| Crystal | Symmetry | Case | Functional | Remark | Result |
|---|---|---|---|---|---|
| Hf2ON2 | I4/mmm | Fe on Hf's site, in the growth that favours it most | r2SCAN with HSE06 band edges | - | defect formation energy of the 0 charge state for EF at the valence band edge 3.35 eV; defect formation energy of the -1 charge state for EF at the valence band edge 4.71 eV; defect formation energy of the -2 charge state for EF at the valence band edge 7.52 eV |
| tetragonal ZnPt₂Co | No. 123 | - | r²SCAN | - | net magnetization 0.6 μB per atom |
| Sc3MgPt4 | P4/mmm | - | r²SCAN | - | main component Vzz of the EFG tensor at Pt 3.97 ×10²¹ V/m²; η of the EFG at Pt 0.70 |
| tetragonal AuPt₄Pd₄ | No. 139 | - | r²SCAN | - | main component Vzz of the EFG tensor at Au -1.32 ×10²¹ V/m²; η of the EFG at Au 0.00; Au NQCC (absolute value) 17.5 MHz; maximum gold nuclear quadrupole resonance (NQR) frequency 8.73 MHz |
| orthorhombic ZnAu₂AgCa₂ | No. 72 | Mössbauer signal from 197Au nuclei | r²SCAN | - | quadrupole splitting (QS) at the Au site -0.37 mm/s; main component Vzz of the EFG tensor at Au -3.20 ×10²¹ V/m²; η of the EFG at Au 0.72 |
| trigonal Re₂ZnO₈ | No. 164 | holes | HSE06 with spin–orbit coupling | - | largest ratio of power factor to scattering time at 300 K 24 ×10¹⁰ W/(m K² s); largest ratio of power factor to scattering time at 600 K 29 ×10¹⁰ W/(m K² s); largest ratio of power factor to scattering time at 900 K 29 ×10¹⁰ W/(m K² s) |
| orthorhombic NbOF₃ | No. 63 | H interstitial defect, at the chemical potential limit most favorable to the defect | r2SCAN+rVV10 with HSE06 band edges | - | midgap formation energy -1.04 eV |
| In2Te2S | C2/m | - | r2SCAN with spin–orbit coupling | - | intrinsic carrier density at 600 K 8.1e+13 per cm³ |
| FeSiB | C2/m | - | r2SCAN with spin–orbit coupling | - | orbital magnetic moment of iron with spins along the b axis 0.014 μ_B; Fe orbital moment for magnetization along [4 0 −3] 0.017 μ_B |
| Fd-3m C(110) on F-43m GaSb(110) | - | - | r2SCAN+rVV10 | - | work of separation W_sep 2.46 J m-2; interface dipole barrier 1.75 eV |
| cubic InRhFeHf | No. 216 | - | r²SCAN | - | Fermi-level density of states 0.36 per eV per atom; unrenormalized Sommerfeld coefficient γ0 3.36 mJ/(mol K²) |
| tetragonal AlInRh₄Fe₂ | No. 123 | - | r2SCAN with spin–orbit coupling | - | orbital moment of Rh for c-axis magnetisation 0.032 μ_B; rhodium orbital moment m_orb for S ∥ a 0.034 μ_B |
| ZnMnSnF6 | P-31c | - | r2SCAN with spin–orbit coupling | - | magnetocrystalline anisotropy constant -0.015 MJ/m³; magneto-crystalline anisotropy energy E_MCA -0.013 meV per magnetic atom |
| ZnSb(010) on a BiS₂(10-1) substrate | - | - | r2SCAN+rVV10 | - | work of separation W_sep 0.66 J m-2; interface dipole barrier -0.79 eV |
| rhombohedral WScN₃ | No. 161 | native Sc interstitial, equilibrated with the crystal's decomposition phases | r2SCAN with HSE06 band edges | further charges may be stable | defect formation energy of the +3 charge state for EF at the valence band edge -2.60 eV; defect formation energy of the +2 charge state for EF at the valence band edge -0.46 eV; defect formation energy of the +1 charge state for EF at the valence band edge 1.25 eV |
| Bi8Te9 | R-3m | electrons | r2SCAN with spin–orbit coupling | The undoped crystal's own electrons and holes change the coefficient by 10 μV/K or more up to 10²⁰ per cm³ at 300 K, up to 10²⁰ at 600 K and up to 10²⁰ at 900 K, and the second set's often at heavier doping and lower temperature too. Those values, of which some even have their sign reversed, hang on the overlap, and on giving electrons and holes the same relaxation time. r2SCAN can close a real gap. HSE06 gives these bands no gap | largest ratio of power factor to scattering time at 300 K 4.7 ×10¹⁰ W/(m K² s) |
| orthorhombic Co₂TiY₂ | No. 71 | - | r²SCAN | - | Weiss temperature θW 344 K |
| orthorhombic AuPd₂Zr | No. 59 | - | r²SCAN | - | main component Vzz of the EFG tensor at Au 25.6 ×10²¹ V/m²; η of the EFG at Au 0.34; Au NQCC (absolute value) 339 MHz; maximum gold nuclear quadrupole resonance (NQR) frequency 173 MHz |
| Mg8Rh4B | Fd-3m | - | r²SCAN | - | lowest plasmon energy 12.44 eV |
| tetragonal Ba₂OTe | No. 129 | holes | r2SCAN with spin–orbit coupling | - | (S²σ/τ)_max at T = 300 K subject to abs(S) ≥ 100 μV/K 12 ×10¹⁰ W/(m K² s) |
| m-ZrO₂ | - | Sr–N defect pair (Sr_Zr–N_O) | HSE06 | N_O–Sr_Zr(0) is lower with its parts further apart | magnetic moment (q = 0) 1 μ_B |
| bixbyite In2O3 | Ia-3 | Ba on In's site, site 8a at 0 0 0, in the growth that favours it most | r2SCAN with HSE06 band edges | - | defect formation energy of the +2 charge state for EF at the valence band edge 2.25 eV; defect formation energy of the 0 charge state for EF at the valence band edge 3.35 eV; defect formation energy of the -1 charge state for EF at the valence band edge 4.37 eV |
| cristobalite-like BPO₄ | - | Cu interstitial defect | DD-RSH-CAM | further charges may be stable | ε(−1/+1) − Ev 8.79 eV; Ec − ε(−1/+1) 3.63 eV |
| La4SnP2 | Cmcm | - | r2SCAN+rVV10 | - | net magnetization 0.0 μB per atom |